First-principles data

monoclinic HfO2 (P21/c), La on Hf's site next to La on Hf's site, charge -1, spin 1/2, about C1 symmetry, nucleus: O with 3 Hf at 2.05 to 2.17 Å, 2.8 Å from the atom with the most spin
functional: HSE06
remark: this charge is never the stable one
smallest-magnitude principal value of the ¹⁷O hyperfine tensor: -1.16 MHz
intermediate-magnitude principal value of the ¹⁷O hyperfine tensor: -1.33 MHz
¹⁷O HFC principal value A_ii (greatest in magnitude): -18.2 MHz
A_iso^core(¹⁷O): 4.59 MHz

A-type La2O3, N_O-N_O complex, charge +2, spin 1, on the O site with 6 La at a mean 2.73 Å and the O site with 4 La at a mean 2.39 Å, about Cs symmetry, nucleus: O with 6 La at 2.61 to 2.88 Å, 4.11 Å from the atom with the most spin, mean of 2 alike
functional: HSE06
smallest-magnitude principal value of the ¹⁷O hyperfine tensor: -0.15 MHz
intermediate-magnitude principal value of the ¹⁷O hyperfine tensor: -0.28 MHz
¹⁷O HFC principal value A_ii (greatest in magnitude): -2.18 MHz
A_iso^core(¹⁷O): 0.41 MHz

theta-Al2O3, H_i-H_i complex, charge +1, spin 1/2, about C1 symmetry, nucleus: O with 3 Al at 1.78 to 1.92 Å, 2.19 Å from the atom with the most spin
functional: HSE06
remark: this charge is never the stable one
smallest-magnitude principal value of the ¹⁷O hyperfine tensor: -31.5 MHz
intermediate-magnitude principal value of the ¹⁷O hyperfine tensor: -31.7 MHz
¹⁷O HFC principal value A_ii (greatest in magnitude): -53.3 MHz
A_iso^core(¹⁷O): 5.15 MHz

monoclinic ZrO2, Ru_Zr center, charge +2, spin 1, about C1 symmetry, nucleus: O with 1 Ru at 2.03 Å and 3 Zr at 2.23 to 2.40 Å, 2.03 Å from the atom with the most spin
functional: HSE06
remark: the ground state is unsure
smallest-magnitude principal value of the ¹⁷O hyperfine tensor: 5.30 MHz
intermediate-magnitude principal value of the ¹⁷O hyperfine tensor: -5.35 MHz
¹⁷O HFC principal value A_ii (greatest in magnitude): -16.0 MHz
A_iso^core(¹⁷O): 4.99 MHz

MgO, Na_Mg-Ti_Mg complex, charge 0, spin 1/2, about Cs symmetry, nucleus: O with 1 Ti at 1.98 Å, 4 Mg at 2.04 to 2.22 Å and 1 Na at 2.24 Å, 1.98 Å from the atom with the most spin
functional: HSE06
smallest-magnitude principal value of the ¹⁷O hyperfine tensor: 2.07 MHz
intermediate-magnitude principal value of the ¹⁷O hyperfine tensor: 2.34 MHz
¹⁷O HFC principal value A_ii (greatest in magnitude): 3.74 MHz
A_iso^core(¹⁷O): -1.63 MHz

bixbyite Y2O3, Si_Y-H_i complex, charge +1, spin 1/2, on the Y site with 6 O at a mean 2.28 Å, about C1 symmetry, nucleus: O with 1 H at 1.00 Å and 3 Y at 2.26 to 2.37 Å, 3.1 Å from the atom with the most spin
functional: HSE06
remark: this charge is never the stable one
smallest-magnitude principal value of the ¹⁷O hyperfine tensor: -50.4 MHz
intermediate-magnitude principal value of the ¹⁷O hyperfine tensor: -50.7 MHz
¹⁷O HFC principal value A_ii (greatest in magnitude): -96.8 MHz
A_iso^core(¹⁷O): 11.9 MHz

rutile GeO2, Tc_Ge center, charge +1, spin 1, about C2h symmetry, nucleus: O with 1 Tc at 1.91 Å and 2 Ge at 1.91 to 1.95 Å, 1.91 Å from the atom with the most spin, mean of 2 alike
functional: HSE06
remark: the ground state is unsure
smallest-magnitude principal value of the ¹⁷O hyperfine tensor: -0.78 MHz
intermediate-magnitude principal value of the ¹⁷O hyperfine tensor: -2.13 MHz
¹⁷O HFC principal value A_ii (greatest in magnitude): 4.26 MHz
A_iso^core(¹⁷O): 1.70 MHz

ordered Hf0.5Zr0.5O2 (#7), C_O-C_O complex, polar orthorhombic phase, Hf and Zr in alternate (001) planes, charge -1, spin 1/2, on the O site with 2 Hf and 2 Zr at a mean 2.19 Å and the O site with 2 Hf and 2 Zr at a mean 2.19 Å, about C1 symmetry, nucleus: O with 2 Hf at 2.06 to 2.13 Å and 1 Zr at 2.16 Å, 4.56 Å from the atom with the most spin
functional: HSE06
remark: this charge is never the stable one
smallest-magnitude principal value of the ¹⁷O hyperfine tensor: -5.29 MHz
intermediate-magnitude principal value of the ¹⁷O hyperfine tensor: -5.37 MHz
¹⁷O HFC principal value A_ii (greatest in magnitude): -8.94 MHz
A_iso^core(¹⁷O): 0.85 MHz

α-quartz SiO2 (P3221), Hf on Si's site next to Zr on Si's site, charge +1, spin 1/2, about C1 symmetry, nucleus: O with 1 Hf at 2.08 Å and 1 Zr at 2.19 Å, with the most spin
functional: HSE06
smallest-magnitude principal value of the ¹⁷O hyperfine tensor: 87.1 MHz
intermediate-magnitude principal value of the ¹⁷O hyperfine tensor: 89.0 MHz
¹⁷O HFC principal value A_ii (greatest in magnitude): -298 MHz
A_iso^core(¹⁷O): 110 MHz

rutile (TiO2), Mg_Ti-H_i complex, charge 0, spin 1/2, about C1 symmetry, nucleus: O with 3 Ti at 1.93 to 1.99 Å, 2.72 Å from the atom with the most spin
functional: HSE06
remark: this charge is never the stable one
smallest-magnitude principal value of the ¹⁷O hyperfine tensor: -2.35 MHz
intermediate-magnitude principal value of the ¹⁷O hyperfine tensor: -2.60 MHz
¹⁷O HFC principal value A_ii (greatest in magnitude): -19.0 MHz
A_iso^core(¹⁷O): 4.50 MHz

hafnon (HfSiO4), B_Si-P_Si complex, charge -1, spin 1/2, about C1 symmetry, nucleus: O with 1 P at 1.68 Å and 2 Hf at 2.11 to 2.18 Å, 1.68 Å from the atom with the most spin
functional: HSE06
remark: this charge is never the stable one
smallest-magnitude principal value of the ¹⁷O hyperfine tensor: -121 MHz
intermediate-magnitude principal value of the ¹⁷O hyperfine tensor: -123 MHz
¹⁷O HFC principal value A_ii (greatest in magnitude): -205 MHz
A_iso^core(¹⁷O): 20.4 MHz

beta-Ga2O3 (#12), S_O-V_O complex, charge +1, spin 1/2, on the O site with 3 Ga at a mean 1.91 Å and the O site with 3 Ga at a mean 1.91 Å, about C1 symmetry, nucleus: O with 3 Ga at 1.84 to 1.95 Å, 1.85 Å from the atom with the most spin
functional: HSE06
remark: this charge is never the stable one
smallest-magnitude principal value of the ¹⁷O hyperfine tensor: -23.9 MHz
intermediate-magnitude principal value of the ¹⁷O hyperfine tensor: -24.2 MHz
¹⁷O HFC principal value A_ii (greatest in magnitude): -44.8 MHz
A_iso^core(¹⁷O): 5.12 MHz